{"formula": "WFeP", "sg": "#62", "xc": "PBEsol", "magnetic moment per atom [μB/atom]": 0.00}
{"formula": "GdRuO4", "sg": "#15", "xc": "r²SCAN+rVV10", "magnetic moment per atom [μB/atom]": 0.00}